{"formula": "triclinic PdSe₅SF₂", "sg": "P1, No. 1", "xc": "r²SCAN+rVV10", "remark": "doubtful", "hole mass (harmonic mean over directions) [m_e]": 1.008}
{"formula": "trigonal MgCd₂Zn₃S₆", "sg": "P3m1, No. 156", "xc": "DFT (r2SCAN)", "hole mass (harmonic mean over directions) [m_e]": 0.618}
{"formula": "trigonal ordered Mg₀.₅Hg₀.₅S₀.₈₇₅Se₀.₁₂₅", "sg": "P3m1, No. 156", "xc": "DFT-PBEsol", "hole mass (harmonic mean over directions) [m_e]": 0.289}
{"formula": "orthorhombic ordered Cd₀.₂₅Zn₀.₇₅Se₀.₇₅Te₀.₂₅", "sg": "Imm2, No. 44", "xc": "DFT (r2SCAN)", "hole mass (harmonic mean over directions) [m_e]": 0.273}
{"formula": "Mg6S2SeTe3", "sg": "P3m1", "xc": "DFT-PBEsol", "hole mass (harmonic mean over directions) [m_e]": 0.512}
{"formula": "tetragonal ordered Ga₀.₂Al₀.₈P₀.₈As₀.₂", "sg": "I-4, No. 82", "xc": "TASK", "hole mass (harmonic mean over directions) [m_e]": 0.347}
{"formula": "rhombohedral PdSnF₆", "sg": "R-3m, No. 166", "xc": "DFT-PBEsol", "hole mass (harmonic mean over directions) [m_e]": 1.755}
{"formula": "CaIrO3-type MgGeO₃", "case": "(001) biaxial strain, ε = -0.5%", "xc": "DFT (r2SCAN)", "hole mass (harmonic mean over directions) [m_e]": 1.680, "energy relative to the unstrained cell [meV/atom]": 0.805, "mean in-plane stress, positive in tension [GPa]": -2.315}
{"formula": "reidite (ZrSiO₄)", "case": "(110) biaxial strain, ε = +0.75%", "xc": "DFT-PBEsol", "hole mass (harmonic mean over directions) [m_e]": 1.528, "energy relative to the unstrained cell [meV/atom]": 1.238, "mean in-plane stress, positive in tension [GPa]": 3.046}
{"formula": "Bi2WO6", "sg": "Aea2", "case": "-4.5% biaxial strain in the (001) plane", "xc": "DFT (r2SCAN)", "remark": "doubtful", "hole mass (harmonic mean over directions) [m_e]": 2.879}
{"formula": "H8Mn3P2O12", "sg": "P21/c", "xc": "r²SCAN+rVV10", "remark": "not the ground state; doubtful", "hole mass (harmonic mean over directions) [m_e]": 6.162}
{"formula": "monoclinic SrC₂", "sg": "C2/m, No. 12", "xc": "hybrid DFT (HSE06)", "remark": "doubtful", "hole mass (harmonic mean over directions) [m_e]": 2.826}
{"formula": "orthorhombic ZnSnAsP", "sg": "I2₁2₁2₁, No. 24", "case": "+2.4% [100] uniaxial strain", "xc": "OFR2", "hole mass (harmonic mean over directions) [m_e]": 0.091}
{"formula": "triclinic C₃H₆N₈", "sg": "P-1, No. 2", "case": "P = 1 GPa", "xc": "DFT (LDA)", "remark": "doubtful", "hole mass (harmonic mean over directions) [m_e]": 2.957}
{"formula": "orthorhombic ordered RbO₂I₀.₂₅Cl₀.₇₅", "sg": "Imm2, No. 44", "case": "+2% [010] uniaxial strain", "xc": "HLE16", "remark": "doubtful", "hole mass (harmonic mean over directions) [m_e]": 3.045}
{"formula": "tetragonal Sn₂TeO₅", "sg": "P-42₁c, No. 114", "xc": "DFT (LDA)", "hole mass (harmonic mean over directions) [m_e]": 3.660}
{"formula": "monoclinic Sc₂In₂Al₃N₇", "sg": "Cm, No. 8", "case": "-2.4% strain along [010], no Poisson relaxation", "xc": "DFT-PBEsol", "hole mass (harmonic mean over directions) [m_e]": 1.086, "energy relative to the unstrained cell [meV/atom]": 7.060, "uniaxial stress, positive in tension [GPa]": -9.134}
{"formula": "Cd5Pb2Se7", "sg": "R3m", "xc": "AM05", "remark": "doubtful", "hole mass (harmonic mean over directions) [m_e]": 1.586}
{"formula": "monoclinic Sc₅GaN₆", "sg": "C2/m, No. 12", "xc": "MS1", "hole mass (harmonic mean over directions) [m_e]": 0.419}
{"formula": "orthorhombic NaNCO", "sg": "Cmcm, No. 63", "case": "P = 8 GPa", "xc": "TASK", "remark": "doubtful", "hole mass (harmonic mean over directions) [m_e]": 2.774}
{"formula": "LaInTeSe", "sg": "R3m", "xc": "DFT-PBEsol", "hole mass (harmonic mean over directions) [m_e]": 0.231}
{"formula": "LiAgC2", "sg": "P-6m2", "case": "-1.5% biaxial strain in the (0001) plane", "xc": "MN15-L", "hole mass (harmonic mean over directions) [m_e]": 1.266}
{"formula": "triclinic C₁₄H₁₀As₄", "sg": "P-1, No. 2", "xc": "r²SCAN+D3(BJ)", "hole mass (harmonic mean over directions) [m_e]": 0.754}
{"formula": "orthorhombic Rb₂CsNbO₄", "sg": "Ama2, No. 40", "xc": "DFT-PBEsol", "hole mass (harmonic mean over directions) [m_e]": 2.529, "energy relative to the I-42m order [meV/atom]": 16.87}
{"formula": "triclinic C₆H₁₄N₂Te₁₀", "sg": "P-1, No. 2", "xc": "r²SCAN+D3(BJ)", "remark": "doubtful", "hole mass (harmonic mean over directions) [m_e]": 1.214}
{"formula": "monoclinic ordered BeSiP₁.₅Sb₀.₅", "sg": "C2, No. 5", "xc": "SCAN+rVV10", "hole mass (harmonic mean over directions) [m_e]": 0.296}
{"formula": "monoclinic Pb₂SiS₄", "sg": "P2₁/m, No. 11", "xc": "DFT (r2SCAN)", "remark": "doubtful: two programs disagree under PBEsol", "hole mass (harmonic mean over directions) [m_e]": 0.673}
{"formula": "monoclinic LaY₄LuO₉", "sg": "Cm, No. 8", "xc": "DFT-PBEsol", "remark": "doubtful", "hole mass (harmonic mean over directions) [m_e]": 3.539}
{"formula": "monoclinic BaSiSb₂O₈", "sg": "C2/m, No. 12", "xc": "DFT (r2SCAN)", "remark": "doubtful", "hole mass (harmonic mean over directions) [m_e]": 2.251}
{"formula": "AgAlSe2O8", "sg": "C2/m", "case": "at 6 GPa", "xc": "TPSS", "remark": "doubtful", "hole mass (harmonic mean over directions) [m_e]": 2.153}
{"formula": "orthorhombic LaYO₃", "sg": "Imma, No. 74", "case": "(100) biaxial strain, ε = +1%", "xc": "DFT (r2SCAN)", "hole mass (harmonic mean over directions) [m_e]": 1.105, "energy relative to the unstrained cell [meV/atom]": 2.443, "mean in-plane stress, positive in tension [GPa]": 2.699}
{"formula": "Mg4S2SeTe", "sg": "P4/mmm", "xc": "DFT-PBEsol", "remark": "doubtful", "hole mass (harmonic mean over directions) [m_e]": 0.376}